{"formula": "amorphous ternary oxide containing indium and zinc in a mole ratio of 1 to 1", "case": "O atom (of a hydroxyl; neighbours In at 2.19 Å (which has 5 O), In at 2.48 Å (6 O), In at 2.56 Å (6 O); H at 0.969 Å; 0.97 Å from the defect) at interstitial H (charge +1; as a hydroxyl; nearest metals Zn at 2.3 Å, Zn at 2.5 Å, In at 2.6 Å, Zn at 2.9 Å and In at 2.9 Å)", "xc": "r2SCAN", "remark": "not checked against measurements; a learned potential made the glass; without the cell's charged background, about 0.2 eV higher per unit of positive charge; with the core hole its sign may differ", "initial-state O 1s core-level binding energy shift relative to the O average in the defect-free film [eV]": 1.02, "change in the atom's initial-state O 1s binding energy on introducing the defect [eV]": 1.18}
{"formula": "amorphous ternary oxide containing indium and gallium in a mole ratio of 1 to 1", "case": "O atom (bonded to 2 In and 1 Ga; 2.76 Å from the defect) at an O vacancy holding two H (charge +2; as one H on metal and a hydroxyl; the missing O was bonded to 1 In and 2 Ga; nearest metals Ga at 1.8 Å, Ga at 1.9 Å, In at 2.4 Å, Ga at 3.4 Å and In at 3.8 Å)", "xc": "r2SCAN", "remark": "not checked against measurements; a learned potential made the glass; without the cell's charged background, about 0.2 eV higher per unit of positive charge; with the core hole its sign may differ", "initial-state O 1s core-level binding energy shift relative to the O average in the defect-free film [eV]": 0.16, "change in the atom's initial-state O 1s binding energy on introducing the defect [eV]": 0.16}